| Crystal | Space group | System | measured | Theory | Remark | Result |
|---|---|---|---|---|---|---|
| cubic NaIn2GaF6 | Fm-3m | Pb-on-Ga substitution (PbGa), 1-in-4 replacement | - | HLE16 | - | calculated widest gap near the Fermi level 3.343 eV; calculated gap between filled and empty levels 0.000 eV |
| orthorhombic MgPdCuO4 | Imma | neutral vacancy on the Cu sublattice (VCu), cell size N_atoms = 28 | - | hybrid DFT (HSE06) | - | calculated widest gap near the Fermi level 0.936 eV; calculated gap between filled and empty levels 0.936 eV; net spin moment of the cell 1.001 μB; largest spin moment on one atom 0.754 μB |
| hexagonal cadmium selenide | - | - | band gap = 1.74 eV (α, 298 K) | r2SCAN+D3(BJ) | - | calculated widest gap near the Fermi level 1.104 eV; calculated gap between filled and empty levels 1.104 eV |
| orthorhombic YLu2TaO7 | Cmcm | Hf-on-Lu substitution (HfLu), 1-in-8 replacement | - | hybrid DFT (HSE06) | - | calculated widest gap near the Fermi level 2.866 eV; calculated gap between filled and empty levels 1.696 eV; net spin moment of the cell 1 μB; largest spin moment on one atom 0.153 μB |
| orthorhombic copper zinc silicon sulfide | - | Ta-on-Zn substitution (TaZn), 1-in-4 replacement | undoped Cu2ZnSiS4 (orthorhombic, wurtzite-derived, Pmn21): band gap = 3.04 eV | CAM-B3LYP | doubtful | calculated widest gap near the Fermi level 3.552 eV |
| trigonal lithium niobate | - | neutral F interstitial (F_{i}), cell size N_atoms = 40 | undoped LiNbO3 (R3c): optical gap = 3.78 eV | hybrid DFT (HSE06) | doubtful | calculated widest gap near the Fermi level 2.629 eV |
| chalcopyrite zinc silicon phosphide | - | Hg-on-Zn substitution (HgZn), 1-in-10 replacement | undoped ZnSiP2 (I-42d): band gap = 2.08 eV (300 K, pseudodirect, reflectance spectra) | TASK | - | calculated widest gap near the Fermi level 2.020 eV; calculated gap between filled and empty levels 2.020 eV |
| monoclinic hafnium trisulfide (HfS3) | P21/m | - | optical gap = 1.95 eV (ZrSe3 type, diffuse reflectance spectroscopy) | evGW0@r2SCAN | - | calculated widest gap near the Fermi level 2.352 eV; calculated gap between filled and empty levels 2.352 eV |
| monoclinic ordered CuAlS0.5Te1.5 | C2 | Cl-on-Te substitution (ClTe) (site 1 of 2), 1-in-12 replacement | - | DFT-PBEsol | - | calculated widest gap near the Fermi level 0.960 eV; calculated gap between filled and empty levels 0.000 eV |
| chalcopyrite-type zinc germanium phosphide | - | Co-on-Zn substitution (CoZn), 1-in-8 replacement | undoped ZnGeP2 (chalcopyrite, I-42d): band gap = 2.2 eV (298 K) | hybrid DFT (HSE06) | - | calculated widest gap near the Fermi level 1.545 eV; calculated gap between filled and empty levels 1.545 eV; net spin moment of the cell 3 μB; largest spin moment on one atom 2.439 μB |
| rock-salt gallium nitride | Fm-3m | Li-on-Ga substitution (LiGa), 1-in-27 replacement | undoped GaN (hexagonal, P63mc): band gap = 3.45 eV | hybrid DFT (HSE06) | - | calculated widest gap near the Fermi level 2.172 eV; calculated gap between filled and empty levels 0.000 eV |
| LiCoSO4F | P-1 | - | - | B1WC | - | calculated widest gap near the Fermi level 3.504 eV; calculated gap between filled and empty levels 3.504 eV; largest spin moment on one atom 2.746 μB |